Relaxed structures from a DFT study of Ca on Ge's site in GeSi3 (P-4m2)

They can include metastable forms and reference structures, such as a clean host or a free molecule. Learned potentials proposed many of the starting structures, and made any amorphous part.

A periodic cell (CaGe11Si36, charge -2), relaxed in HSE06 with forces of up to 0.12 eV/Å left:
48
Lattice="-3.8855 -7.7711 -5.4926 3.8855 -7.7711 5.4926 -7.7711 3.8855 5.4926" pbc="T T T"
Si -1.981 -9.814 -2.746
Si -5.884 -5.898 -2.734
Si -1.956 -11.759 -1.45
Si -5.832 -7.86 -1.43
Si -1.921 -7.836 -1.448
Si -5.821 -3.942 -1.402
Si -1.92 -3.88 -1.402
Ge -7.802 -3.926 -0.053
Ge -3.863 -7.789 -0.048
Ge -3.872 -3.92 0.003
Ge 0.007 -3.78 0.013
Ca 0.052 -14.732 0.488
Si -3.863 -9.734 1.339
Si 0.007 -9.728 1.335
Si -0.004 -5.775 1.328
Si -7.815 -5.866 1.375
Si -3.889 -5.865 1.39
Si -7.779 -1.989 1.355
Si -3.862 -1.959 1.377
Si 0.001 -1.853 1.395
Si -0.001 -12.465 2.228
Si -5.786 -9.817 2.686
Si -1.929 -9.784 2.71
Si -5.854 -5.878 2.705
Si -1.93 -5.887 2.72
Si 1.896 -5.939 2.711
Si -5.825 -1.97 2.704
Si -1.912 -2.041 2.738
Si -9.648 -1.954 2.787
Si -5.884 -11.73 4.045
Si -5.829 -7.85 4.008
Si -5.835 -3.923 4.04
Si 2.055 -7.853 4.063
Si -1.949 -7.841 4.059
Si -1.978 -3.962 4.083
Si -5.846 -0.024 4.057
Ge -7.771 -7.77 5.409
Ge 0.049 -7.84 5.377
Ge -3.91 -7.815 5.45
Ge -7.765 -3.857 5.468
Ge -3.913 -3.943 5.488
Ge -0.003 -3.935 5.466
Ge -3.904 -0.051 5.473
Si -0.009 -5.915 6.817
Si -3.904 -5.889 6.872
Si -3.899 -1.991 6.885
Si -5.852 -5.86 8.199
Si -1.923 -5.863 8.19

A periodic cell (CaGe11Si36, charge +2), relaxed in HSE06:
48
Lattice="-3.8855 -7.7711 -5.4926 3.8855 -7.7711 5.4926 -7.7711 3.8855 5.4926" pbc="T T T"
Si -1.996 -5.812 -2.785
Si -1.936 -9.706 -2.675
Si -5.874 -5.82 -2.733
Si -1.982 -11.685 -1.387
Si -5.85 -7.732 -1.37
Si -1.953 -7.719 -1.407
Si -5.775 -3.861 -1.411
Si -2.007 -3.851 -1.406
Ge -0.032 -11.667 -0.014
Ge -3.928 -11.598 0.005
Ge -0.02 -7.772 0.007
Ge -3.882 -7.69 -0.028
Ca -10.85 -4.499 0
Ge -7.708 -3.858 -0.004
Ge -0.053 -3.909 -0.034
Ge -3.884 -3.847 0.035
Si -0.089 -13.558 1.413
Si -0.008 -9.707 1.438
Si -3.871 -9.62 1.353
Si -7.823 -5.832 1.383
Si -3.927 -5.789 1.409
Si -7.826 -1.876 1.375
Si -3.942 -1.879 1.377
Si -0.024 -5.843 1.45
Si -0.111 -2.516 1.889
Si -5.848 -9.592 2.64
Si -1.962 -9.685 2.747
Si -5.88 -5.785 2.743
Si -5.885 -1.927 2.726
Si 1.903 -9.659 2.806
Si 1.909 -5.858 2.792
Si -1.987 -5.793 2.754
Si -2.113 -1.926 2.85
Si -5.105 -11.621 3.463
Si -5.866 -7.731 4.086
Si -1.942 -7.728 4.095
Si -5.871 -3.853 4.086
Si -2.02 -3.892 4.145
Si -5.848 0.001 4.104
Si 2.103 -7.713 4.246
Ge 0.038 -7.733 5.447
Ge -3.913 -7.735 5.458
Ge -3.957 -3.877 5.522
Ge -3.913 -0.003 5.502
Si -3.987 -5.816 6.891
Si -0.036 -5.761 6.907
Si -3.96 -1.939 6.896
Si -2.03 -5.886 8.182

A periodic cell (CaGe11Si36, charge +2), relaxed in HSE06:
48
Lattice="-3.8855 -7.7711 -5.4926 3.8855 -7.7711 5.4926 -7.7711 3.8855 5.4926" pbc="T T T"
Si -1.992 -5.804 -2.774
Si -1.94 -9.712 -2.674
Si -5.888 -5.819 -2.73
Si -1.978 -11.69 -1.364
Si -5.848 -7.737 -1.372
Si -1.959 -7.718 -1.407
Si -5.805 -3.864 -1.404
Si -2.005 -3.853 -1.403
Ge -0.022 -11.657 -0.002
Ge -3.93 -11.617 0.017
Ge -0.021 -7.759 0.001
Ge -3.884 -7.702 -0.028
Ca -10.876 -4.441 -0.007
Ge -7.722 -3.85 0.027
Ge -3.897 -3.859 0.027
Ge -0.046 -3.893 -0.043
Si -0.087 -13.538 1.442
Si -0.013 -9.694 1.437
Si -3.88 -9.632 1.354
Si -7.82 -5.835 1.393
Si -3.928 -5.797 1.407
Si -7.825 -1.876 1.388
Si -3.944 -1.898 1.375
Si -0.026 -5.833 1.458
Si -0.112 -2.498 1.868
Si -5.849 -9.579 2.646
Si -1.97 -9.691 2.744
Si -5.878 -5.788 2.747
Si -5.882 -1.916 2.731
Si 1.917 -9.666 2.784
Si -1.992 -5.807 2.757
Si 1.918 -5.844 2.786
Si -2.11 -1.934 2.845
Si -5.109 -11.6 3.486
Si -5.856 -7.727 4.093
Si -1.94 -7.75 4.087
Si -2.012 -3.906 4.147
Si -5.868 -3.848 4.084
Si -5.839 0.015 4.098
Si 2.065 -7.733 4.197
Ge 0.036 -7.749 5.449
Ge -3.9 -7.741 5.463
Ge -3.954 -3.879 5.518
Ge -3.912 0.003 5.501
Si -3.965 -5.824 6.886
Si -0.025 -5.811 6.876
Si -3.952 -1.936 6.89
Si -1.998 -5.872 8.168

A periodic cell (CaGe11Si36, net moment 2 μB), relaxed in HSE06:
48
Lattice="-3.8855 -7.7711 -5.4926 3.8855 -7.7711 5.4926 -7.7711 3.8855 5.4926" pbc="T T T"
Si -1.979 -9.756 -2.678
Si -5.922 -5.827 -2.69
Si -1.972 -5.787 -2.691
Si -1.978 -11.725 -1.394
Si -5.861 -7.779 -1.381
Si -1.94 -7.765 -1.418
Si -5.834 -3.883 -1.365
Si -1.958 -3.841 -1.378
Ge -0.057 -11.733 0.018
Ge -0.032 -7.785 0.014
Ge -3.88 -7.742 -0.037
Ge -3.884 -3.889 0.03
Ge -0.034 -3.846 0.018
Ge -7.736 -3.884 0.085
Si -3.9 -9.685 1.349
Si -0.047 -9.759 1.377
Si -7.836 -5.87 1.433
Si -3.922 -5.839 1.406
Si -0.041 -5.823 1.382
Si -7.829 -1.903 1.422
Si -3.922 -1.934 1.389
Si -0.067 -13.526 1.577
Si -0.068 -2.057 1.583
Si -5.856 -9.651 2.67
Si -1.986 -9.727 2.743
Si 1.861 -9.71 2.732
Si 1.861 -5.882 2.746
Si -1.976 -5.839 2.743
Si -5.867 -1.951 2.749
Si -5.875 -5.845 2.755
Si -2.035 -1.964 2.807
Si -4.915 -11.673 3.404
Si -5.872 -7.787 4.116
Si -1.934 -7.786 4.08
Si 2.029 -7.805 4.078
Si -5.872 -3.899 4.088
Si -2.007 -3.917 4.115
Si -5.861 -0.017 4.112
Ca -7.041 -11.677 5.247
Ge 0.055 -7.812 5.418
Ge -3.894 -7.781 5.467
Ge -3.941 -3.915 5.51
Ge -0.044 -3.896 5.495
Ge -3.916 -0.019 5.51
Si -0.018 -5.884 6.835
Si -3.969 -5.859 6.885
Si -3.967 -1.968 6.894
Si -1.976 -5.919 8.165

A periodic cell (CaGe11Si36, charge +1, net moment 1 μB), relaxed in DD-RSH-CAM:
48
Lattice="-3.8855 -7.7711 -5.4926 3.8855 -7.7711 5.4926 -7.7711 3.8855 5.4926" pbc="T T T"
Si -1.936 -9.695 -2.661
Si -5.873 -5.813 -2.746
Si -2.004 -5.774 -2.75
Si -1.985 -11.687 -1.389
Si -5.851 -7.721 -1.376
Si -1.949 -7.703 -1.409
Si -5.821 -3.867 -1.407
Si -2.006 -3.829 -1.402
Ca -10.863 -4.464 -0.078
Ge -0.048 -11.71 0.016
Ge -0.024 -7.78 0.018
Ge -3.881 -7.725 -0.019
Ge -3.903 -3.872 0.033
Ge -0.057 -3.882 -0.021
Ge -7.729 -3.835 0.047
Si -0.065 -13.644 1.423
Si -3.908 -9.661 1.389
Si -0.024 -9.74 1.42
Si -7.823 -5.825 1.406
Si -3.932 -5.813 1.416
Si -0.03 -5.832 1.436
Si -7.832 -1.863 1.414
Si -3.942 -1.902 1.373
Si -0.108 -2.441 1.873
Si -1.973 -9.69 2.749
Si -5.884 -9.566 2.682
Si -5.877 -1.891 2.738
Si 1.894 -9.652 2.777
Si 1.891 -5.857 2.785
Si -5.879 -5.772 2.761
Si -1.988 -5.802 2.754
Si -2.115 -1.92 2.854
Si -5.043 -11.574 3.45
Si -5.878 -7.709 4.109
Si -1.927 -7.748 4.081
Si -2.02 -3.894 4.137
Si -5.871 -3.828 4.087
Si -5.852 0.048 4.097
Si 2.129 -7.747 4.177
Ge 0.077 -7.774 5.413
Ge -3.895 -7.737 5.461
Ge -3.956 -3.882 5.531
Ge -0.048 -3.862 5.507
Ge -3.916 0.01 5.504
Si -0.004 -5.85 6.846
Si -3.968 -5.828 6.903
Si -3.972 -1.93 6.903
Si -1.966 -5.851 8.146

A periodic cell (CaGe11Si36), relaxed in DD-RSH-CAM with forces of up to 0.17 eV/Å left:
48
Lattice="-3.8855 -7.7711 -5.4926 3.8855 -7.7711 5.4926 -7.7711 3.8855 5.4926" pbc="T T T"
Si -1.957 -9.705 -2.651
Si -5.873 -5.829 -2.734
Si -2.008 -5.765 -2.718
Si -1.989 -11.718 -1.398
Si -5.864 -7.735 -1.352
Si -1.949 -7.712 -1.399
Si -5.862 -3.877 -1.388
Si -2.002 -3.814 -1.394
Ca -10.816 -4.301 -0.41
Ge -0.066 -11.791 0.031
Ge -3.882 -7.765 -0.006
Ge -0.03 -7.779 0.022
Ge -3.918 -3.895 0.026
Ge -0.069 -3.794 0.005
Ge -7.766 -3.864 0.073
Si -0.048 -9.783 1.39
Si -3.936 -9.722 1.42
Si -7.837 -5.838 1.441
Si -3.941 -5.842 1.414
Si -0.052 -5.803 1.418
Si -7.845 -1.895 1.436
Si -3.942 -1.935 1.391
Si -0.053 -13.77 1.464
Si -0.107 -2.107 1.732
Si -1.979 -9.709 2.749
Si 1.878 -9.671 2.721
Si -5.908 -9.629 2.726
Si 1.864 -5.87 2.75
Si -5.884 -5.806 2.774
Si -1.997 -5.828 2.752
Si -5.884 -1.901 2.751
Si -2.099 -1.934 2.863
Si -4.771 -11.609 3.286
Si -1.92 -7.78 4.077
Si 2.1 -7.786 4.092
Si -5.891 -7.749 4.12
Si -5.875 -3.851 4.088
Si -2.007 -3.918 4.134
Si -5.869 0.048 4.105
Ge 0.096 -7.832 5.392
Ge -3.891 -7.782 5.456
Ge -3.949 -3.898 5.523
Ge -0.041 -3.907 5.506
Ge -3.934 0.007 5.519
Si 0.023 -5.917 6.818
Si -3.947 -5.864 6.888
Si -3.973 -1.944 6.905
Si -1.923 -5.882 8.112

A periodic cell (CaGe11Si36, charge -1, net moment 1 μB), relaxed in DD-RSH-CAM:
48
Lattice="-3.8855 -7.7711 -5.4926 3.8855 -7.7711 5.4926 -7.7711 3.8855 5.4926" pbc="T T T"
Si -1.977 -9.806 -2.721
Si -5.878 -5.914 -2.736
Si -1.945 -11.75 -1.431
Si -5.838 -7.864 -1.433
Si -1.93 -7.832 -1.431
Si -5.848 -3.945 -1.431
Si -1.952 -3.865 -1.376
Ge -3.881 -7.787 -0.033
Ge -7.841 -3.926 -0.005
Ge -3.914 -3.916 0.025
Ge -0.009 -3.773 0.032
Ca 0.188 -14.722 0.501
Si -0.011 -5.769 1.346
Si -3.872 -9.74 1.352
Si 0.01 -9.698 1.351
Si -7.825 -5.882 1.397
Si -3.898 -5.866 1.405
Si -7.798 -1.964 1.369
Si -3.867 -1.951 1.389
Si 0.015 -1.848 1.42
Si -0.006 -12.477 2.248
Si -5.835 -9.751 2.656
Si -1.933 -9.775 2.709
Si -5.859 -5.866 2.712
Si -1.936 -5.884 2.723
Si 1.902 -5.91 2.71
Si -5.836 -1.97 2.701
Si -1.916 -2.036 2.737
Si -9.651 -1.942 2.826
Si -5.78 -11.737 3.897
Si -5.827 -7.826 4.024
Si 2.136 -7.825 4.036
Si -5.841 -3.915 4.035
Si -1.905 -7.838 4.05
Si -1.97 -3.959 4.073
Si -5.874 -0.038 4.063
Ge -7.763 -7.761 5.442
Ge -3.877 -7.813 5.431
Ge 0.112 -7.836 5.386
Ge -3.912 -3.939 5.47
Ge -0.007 -3.93 5.468
Ge -7.765 -3.84 5.472
Ge -3.916 -0.037 5.456
Si 0.013 -5.907 6.816
Si -3.925 -5.888 6.852
Si -3.93 -1.979 6.855
Si -1.941 -5.927 8.143
Si -5.847 -5.854 8.209

A periodic cell (CaGe11Si36, charge -2), relaxed in DD-RSH-CAM with forces of up to 0.11 eV/Å left:
48
Lattice="-3.8855 -7.7711 -5.4926 3.8855 -7.7711 5.4926 -7.7711 3.8855 5.4926" pbc="T T T"
Si -1.986 -9.815 -2.75
Si -5.88 -5.901 -2.737
Si -1.958 -11.761 -1.458
Si -1.921 -7.838 -1.457
Si -5.831 -7.862 -1.438
Si -5.825 -3.944 -1.404
Si -1.92 -3.88 -1.403
Ge -7.811 -3.927 -0.055
Ge -3.863 -7.789 -0.048
Ge -3.873 -3.919 0.005
Ge 0.01 -3.775 0.014
Ca 0.053 -14.718 0.498
Si -3.865 -9.733 1.347
Si 0.008 -9.727 1.339
Si -0.001 -5.773 1.334
Si -7.818 -5.867 1.379
Si -3.888 -5.865 1.395
Si -7.781 -1.989 1.357
Si -3.861 -1.956 1.38
Si -0.001 -1.839 1.389
Si -0.001 -12.455 2.236
Si -5.788 -9.822 2.691
Si -1.928 -9.786 2.712
Si -5.855 -5.878 2.704
Si -1.929 -5.888 2.72
Si 1.897 -5.947 2.716
Si -5.826 -1.971 2.701
Si -1.91 -2.042 2.734
Si -9.651 -1.953 2.785
Si -5.902 -11.735 4.047
Si -5.829 -7.852 4.001
Si -5.835 -3.924 4.033
Si 2.077 -7.86 4.067
Si -1.944 -7.843 4.056
Si -1.979 -3.963 4.076
Si -5.845 -0.026 4.051
Ge -7.772 -7.771 5.407
Ge -3.91 -7.815 5.448
Ge 0.061 -7.839 5.373
Ge -7.765 -3.854 5.467
Ge -3.914 -3.943 5.488
Ge -0.004 -3.933 5.465
Ge -3.903 -0.052 5.473
Si -0.008 -5.915 6.821
Si -3.905 -5.89 6.876
Si -3.9 -1.992 6.893
Si -5.852 -5.862 8.2
Si -1.923 -5.865 8.19

A periodic cell (CaGe11Si36, charge +2), relaxed in DD-RSH-CAM:
48
Lattice="-3.8855 -7.7711 -5.4926 3.8855 -7.7711 5.4926 -7.7711 3.8855 5.4926" pbc="T T T"
Si -2.003 -5.811 -2.791
Si -1.938 -9.704 -2.674
Si -5.874 -5.822 -2.737
Si -1.984 -11.684 -1.392
Si -5.85 -7.73 -1.373
Si -1.951 -7.715 -1.415
Si -5.776 -3.863 -1.417
Si -2.009 -3.851 -1.413
Ge -0.034 -11.672 -0.012
Ge -3.93 -11.598 0.006
Ge -0.019 -7.774 0.007
Ge -3.879 -7.688 -0.029
Ca -10.84 -4.506 0.003
Ge -7.707 -3.856 -0.001
Ge -0.056 -3.91 -0.035
Ge -3.885 -3.847 0.035
Si -0.093 -13.575 1.405
Si -0.007 -9.71 1.445
Si -3.874 -9.619 1.359
Si -7.825 -5.83 1.389
Si -3.927 -5.788 1.415
Si -7.829 -1.873 1.381
Si -3.943 -1.875 1.379
Si -0.021 -5.844 1.456
Si -0.114 -2.517 1.894
Si -5.852 -9.591 2.643
Si -1.963 -9.685 2.746
Si -5.881 -5.784 2.743
Si -5.886 -1.926 2.725
Si 1.904 -9.653 2.811
Si 1.909 -5.862 2.799
Si -1.985 -5.792 2.753
Si -2.116 -1.921 2.849
Si -5.1 -11.62 3.456
Si -5.869 -7.729 4.082
Si -1.938 -7.727 4.089
Si -5.871 -3.852 4.079
Si -2.02 -3.89 4.138
Si -5.85 0.001 4.099
Si 2.124 -7.713 4.254
Ge 0.047 -7.731 5.442
Ge -3.912 -7.734 5.455
Ge -3.958 -3.877 5.522
Ge -3.914 -0.002 5.503
Si -3.99 -5.817 6.898
Si -0.039 -5.764 6.911
Si -3.963 -1.939 6.903
Si -2.033 -5.886 8.183

A periodic cell (CaGe11Si36, net moment 2 μB), relaxed in DD-RSH-CAM:
48
Lattice="-3.8855 -7.7711 -5.4926 3.8855 -7.7711 5.4926 -7.7711 3.8855 5.4926" pbc="T T T"
Si -1.999 -9.74 -2.695
Si -5.91 -5.835 -2.713
Si -1.998 -5.8 -2.735
Si -1.992 -11.708 -1.407
Si -5.866 -7.766 -1.377
Si -1.956 -7.755 -1.428
Si -5.826 -3.885 -1.39
Si -1.973 -3.852 -1.4
Ca -10.807 -4.048 -0.255
Ge -0.062 -11.708 0.007
Ge -0.037 -7.786 0.009
Ge -3.885 -7.733 -0.026
Ge -3.889 -3.88 0.022
Ge -0.049 -3.872 0.011
Ge -7.724 -3.886 0.061
Si -3.911 -9.673 1.375
Si -0.038 -9.746 1.401
Si -7.843 -5.856 1.434
Si -3.925 -5.825 1.41
Si -0.032 -5.838 1.412
Si -7.834 -1.909 1.416
Si -3.937 -1.924 1.388
Si -0.088 -13.57 1.49
Si -0.124 -2.092 1.599
Si -5.864 -9.658 2.704
Si -1.981 -9.716 2.744
Si -5.878 -1.952 2.747
Si 1.881 -9.693 2.755
Si 1.883 -5.887 2.772
Si -5.877 -5.834 2.756
Si -1.977 -5.834 2.751
Si -2.075 -1.957 2.828
Si -4.829 -11.675 3.322
Si -5.875 -7.774 4.105
Si -1.927 -7.779 4.08
Si 2.077 -7.795 4.143
Si -5.873 -3.892 4.084
Si -2.011 -3.914 4.12
Si -5.868 -0.022 4.107
Ge 0.064 -7.792 5.431
Ge -3.896 -7.78 5.464
Ge -3.945 -3.912 5.522
Ge -0.046 -3.88 5.504
Ge -3.924 -0.016 5.516
Si -3.965 -5.864 6.896
Si -0.037 -5.857 6.866
Si -3.957 -1.964 6.909
Si -1.993 -5.915 8.185

A periodic cell (CaGe11Si36), relaxed in DD-RSH-CAM:
48
Lattice="-3.8855 -7.7711 -5.4926 3.8855 -7.7711 5.4926 -7.7711 3.8855 5.4926" pbc="T T T"
Si -1.959 -9.711 -2.655
Si -5.911 -5.816 -2.705
Si -1.989 -5.761 -2.692
Si -1.987 -11.724 -1.386
Si -5.87 -7.743 -1.354
Si -1.951 -7.722 -1.396
Si -5.874 -3.864 -1.364
Si -1.994 -3.813 -1.373
Ca -10.819 -4.099 -0.418
Ge -0.059 -11.799 0.027
Ge -3.888 -7.767 -0.012
Ge -0.029 -7.78 0.01
Ge -3.919 -3.899 0.034
Ge -0.051 -3.781 0.003
Ge -7.776 -3.878 0.088
Si -0.053 -9.78 1.389
Si -3.933 -9.721 1.405
Si -7.836 -5.852 1.448
Si -3.941 -5.851 1.414
Si -0.058 -5.806 1.412
Si -7.847 -1.904 1.432
Si -3.943 -1.939 1.394
Si -0.067 -13.71 1.545
Si -0.088 -2.074 1.693
Si -5.896 -9.654 2.713
Si -1.986 -9.713 2.746
Si 1.878 -9.695 2.705
Si 1.857 -5.862 2.738
Si -1.998 -5.826 2.748
Si -5.884 -5.828 2.775
Si -5.887 -1.914 2.754
Si -2.08 -1.931 2.84
Si -4.728 -11.64 3.267
Si -5.879 -7.777 4.114
Si -1.917 -7.781 4.068
Si 2.066 -7.801 4.059
Si -5.871 -3.868 4.084
Si -1.999 -3.912 4.126
Si -5.862 0.028 4.104
Ge 0.086 -7.835 5.399
Ge -3.884 -7.79 5.455
Ge -3.943 -3.905 5.512
Ge -0.042 -3.913 5.508
Ge -3.934 -0.004 5.523
Si 0.003 -5.92 6.824
Si -3.942 -5.872 6.88
Si -3.972 -1.954 6.902
Si -1.941 -5.892 8.137

A periodic cell (CaGe11Si36), relaxed in HSE06 with forces of up to 0.11 eV/Å left:
48
Lattice="-3.8855 -7.7711 -5.4926 3.8855 -7.7711 5.4926 -7.7711 3.8855 5.4926" pbc="T T T"
Si -5.934 -6.049 -2.787
Si -1.966 -9.764 -2.715
Si -1.893 -5.799 -2.608
Si -5.568 -3.989 -1.648
Si -1.948 -11.718 -1.409
Si -5.847 -7.913 -1.388
Si -1.926 -7.813 -1.389
Si -1.874 -3.83 -1.305
Ge -0.035 -11.578 0.02
Ge -3.887 -7.784 -0.01
Ge -7.772 -3.935 -0.018
Ge -3.848 -3.917 0.061
Ge 0.05 -3.747 0.075
Si -3.892 -9.746 1.361
Si 0.016 -9.608 1.369
Si -7.799 -5.885 1.401
Si -3.91 -5.877 1.425
Si -0.005 -5.744 1.379
Si -7.794 -1.964 1.377
Si -3.883 -1.949 1.408
Si 0.013 -1.806 1.439
Si -0.093 -12.651 2.204
Si -5.853 -9.728 2.695
Si -1.938 -9.724 2.685
Si -1.946 -5.891 2.734
Si -1.925 -2.054 2.749
Si -5.84 -1.973 2.733
Si 1.913 -9.709 2.767
Si -5.865 -5.872 2.752
Si 1.892 -5.898 2.753
Si -5.543 -11.741 3.841
Si -5.845 -7.821 4.108
Si -1.934 -7.833 4.077
Si 2.101 -7.801 4.101
Si -1.985 -3.974 4.088
Si -5.832 -3.913 4.065
Si -5.845 -0.037 4.093
Ge 0.074 -7.858 5.394
Ge -3.882 -7.802 5.476
Ge -3.91 -3.936 5.498
Ge -0.024 -3.921 5.465
Ge -7.75 -3.789 5.481
Ge -3.905 -0.052 5.495
Ca -7.441 -10.843 5.863
Si -0.028 -5.912 6.781
Si -3.944 -5.874 6.888
Si -3.947 -1.99 6.89
Si -1.945 -5.937 8.148

A periodic cell (CaGe11Si36), relaxed in DD-RSH-CAM with forces of up to 0.14 eV/Å left:
48
Lattice="-3.8855 -7.7711 -5.4926 3.8855 -7.7711 5.4926 -7.7711 3.8855 5.4926" pbc="T T T"
Si -5.916 -6.034 -2.782
Si -1.967 -9.774 -2.71
Si -1.885 -5.81 -2.607
Si -5.648 -3.985 -1.602
Si -1.938 -11.721 -1.4
Si -5.85 -7.91 -1.397
Si -1.923 -7.823 -1.389
Si -1.89 -3.838 -1.312
Ge -0.018 -11.576 0.033
Ge -3.89 -7.789 -0.011
Ge -7.79 -3.939 -0.024
Ge -3.866 -3.923 0.054
Ge 0.042 -3.731 0.08
Si -3.895 -9.749 1.361
Si 0.015 -9.597 1.376
Si -7.81 -5.887 1.401
Si -3.908 -5.874 1.427
Si -0.002 -5.731 1.396
Si -7.8 -1.965 1.371
Si -3.882 -1.95 1.4
Si 0.009 -1.784 1.451
Si -0.072 -12.624 2.238
Si -5.865 -9.728 2.684
Si -1.944 -9.736 2.685
Si -5.867 -5.872 2.746
Si -1.946 -5.894 2.739
Si -1.932 -2.051 2.746
Si -5.846 -1.982 2.724
Si 1.916 -9.713 2.765
Si 1.905 -5.898 2.759
Si -5.569 -11.751 3.815
Si -5.844 -7.824 4.094
Si -1.918 -7.84 4.069
Si 2.151 -7.804 4.096
Si -1.984 -3.969 4.079
Si -5.839 -3.916 4.063
Si -5.857 -0.045 4.084
Ge 0.106 -7.856 5.388
Ge -3.875 -7.805 5.459
Ge -3.912 -3.941 5.494
Ge -0.025 -3.929 5.465
Ge -7.755 -3.774 5.49
Ge -3.912 -0.049 5.484
Ca -7.397 -10.815 5.892
Si -0.012 -5.918 6.786
Si -3.945 -5.884 6.883
Si -3.952 -1.987 6.879
Si -1.945 -5.956 8.133
